DFT results

When Sr$_4$Ti$_3$O$_{10}$ [I4/mmm] (uniaxially strained by +1.6% along [100]) is calculated with PBEsol, the E(ε) − E(0) is 2.375 meV/atom and the axial stress under uniaxial loading (tensile positive) is 3.917 GPa.